single silicon vacancy near the boundary between SiO₂ and (001) Si₀.₇₅Ge₀.₂₅ epitaxially strained to Si, d_int = 7.8 Å in Si₀.₇₅Ge₀.₂₅ (interface #1), 1NN shell: 1 Ge, 3 Si by HSE06 (remark: one site in one model) → net spin moment, q = 0 0.00 μ_B, shortest distance between neighboring atoms across the vacancy, Si-Ge, charge state 0 2.73 Å
Al2Lu [Fd-3m], interstitial O next to a vacancy of Al by PBEsol + defect scattering theory (remark: not checked against measurements) → residual resistivity per atomic percent in the dilute limit 35.9 μΩ cm per at.%
hydroxylated monoclinic HfO2(-111), with 2.3 terminal OH and 2.3 bridging OH per nm², band of the Mo-O stretch of O bonded to two Hf and Mo (mixed with the symmetric Hf-O stretch of O bonded to two Hf and Mo; one mode per cell) at the reacting site before the step O-MoF5* + H2O → O-MoF4(OH)* + HF (earlier: MoF6 binds at O-H and loses F as HF), 1.3 nm² cell by r2SCAN+rVV10 (remark: other bonds also changed, which the equation doesn't show) → mean bond length ⟨r⟩ of the stretching bonds 1.914 Å, longitudinal Cartesian force constant between the bonded atoms 15.0 eV/Å², contrib. of named motion to band 65 %
amorphous gallium-zinc oxide (5:1 Ga:Zn), O atom (bonded to 3 Ga at 1.84 to 1.87 Å), defect-free, melt-quenched sample 5 by r²SCAN (remark: such values missed their lab check; a learned potential made the glass) → ¹⁷O quadrupole coupling constant (C_Q) 4.94 MHz, asymmetry parameter η of the electric field gradient tensor 0.26
antipolar orthorhombic (Pbca) Hf₀.₅Zr₀.₅O₂ doped with 3.12 cat.% Zn, charge-compensated by oxygen vacancies on 1.56% of the O sites, lattice-matched to the polar phase's (001) plane under +2% biaxial strain, own minimum-energy orientation, cation disorder from a single Zr₁₆Hf₁₅ZnO₆₃ SQS by r2SCAN+rVV10 (remark: not checked against measurements) → smallest pseudocubic lattice constant 4.937 Å, second-longest pseudocubic lattice parameter 5.139 Å, largest pseudocubic lattice parameter 5.348 Å
β-Ga₂O₃(010), hydroxylated, terminal OH 5.8 nm⁻², bridging OH 5.8 nm⁻², reaction O-H* + GaMe2Cl → O-GaMeCl* + CH4 (first ligand exchange), cell cross-section 1.37 nm² parallel to the surface by transition-state theory on rev-vdW-DF2//r2SCAN+rVV10 (remark: r2SCAN+rVV10 missed its lab check on barriers; a lower path may exist) → log10 of the rate constant in s⁻¹ from the adsorbed state at 400 °C 3.9
h-boron nitride, carbon-vacancy pair (C(B)–V(N)), at the measured lattice, charge +1, spin 1/2, about C2v symmetry, nucleus: B with 3 N at 1.44 to 1.45 Å, 5.16 Å from the atom with the most spin, mean of 2 alike by HSE06 → nuclear quadrupole coupling constant of ¹¹B 3.73 MHz, η_Q 0.09, atomic spin population (Voronoi partitioning) 0.006 electrons, atomic s spin population ρ_s (PAW sphere) 0.002 electrons, p-projected spin magnetization within the atom's PAW sphere 0.005 electrons
cleavage of the Ge–O bond by HF in water for the Ge(OH)₃-OGe(OH)₃ cluster model of GeO₂, associative pathway, 6 additional explicit waters, etchant concentration 1 mol/L by ωB97M-V/SMD//B3LYP-D4 (remark: this method missed its lab check) → electronic energy of the exit-channel complex relative to the separated-reactant asymptote -73.6 kJ/mol
Ir₅₄Ta₃₆N₁₀ (amorphous), melt-and-quench structure, atoms held fixed by PBEsol + Kubo-Greenwood (remark: the same calculation in r2SCAN missed its lab check on glasses; a learned potential made the glass) → zero-temperature resistivity 190 uOhm cm
W/Ti(0001) (single adatom) by transition-state theory on RPBE with PBEsol's prefactor (remark: the same calculation in r2SCAN+rVV10 missed its lab check on barriers; functionals disagree on its spin; the prefactor is assumed, and may be tenfold off) → surface exchange rate per path for the adatom at 25 °C 1.5e-05 s⁻¹, surface exchange rate per path for the adatom at 100 °C 0.039 s⁻¹, surface exchange rate per path for the adatom at 250 °C 310 s⁻¹, surface exchange rate per path for the adatom at 400 °C 45000 s⁻¹
amorphous gallium-zinc oxide (2:1 Ga:Zn), O atom (of a hydroxyl; neighbours Ga at 1.84 Å (which has 4 O), Zn at 2.00 Å (4 O); H at 0.973 Å; 0.97 Å from the defect) at interstitial H (charge +1; as a hydroxyl; nearest metals Ga at 2.5 Å, Zn at 2.6 Å, Ga at 3.2 Å, Zn at 3.3 Å and Ga at 3.3 Å), broadened by 1 eV, energy scale aligned to the experimental peak of ZnO by r2SCAN with half a core hole (remark: not checked against measurements; a learned potential made the glass; includes a lasting rearrangement of the glass) → σ_abs at the only O K-edge peak 1.60 Mb
hydroxylated cubic bixbyite In₂O₃(111) (3.4 bridging OH/nm²), C atom (in C2H6InO; bonded to 3 H and O) of the adsorbed product of the step O-InMe2* + H2O2 → O-InMe(OMe)* + H2O (earlier: InMe3 binds at O-H and loses Me as CH4), adsorbate coverage of 0.56 per nm² by r2SCAN on r2SCAN+rVV10 geometries (remark: the product may have lower forms) → initial-state Bader charge of C (no core hole) 0.51 e, Bader charge of C with the core hole (hole charge included) -0.57 e, increase in the adsorbate's Bader electron population with the core hole (an overestimate of the charge transfer) 0.13